First-principles data

| formula | symmetry | functional | remark | energy relative to the 1T phase [meV/atom] |
|---|---|---|---|---|
| platinum ditelluride | Pa-3, cubic | MACE-MPA-0 (machine-learned potential) | doubtful: it includes the strain energy of another functional's geometry | 136.3 |
| silicon ditelluride | P63/mmc, hexagonal | LDA+SOC | - | 170.2 |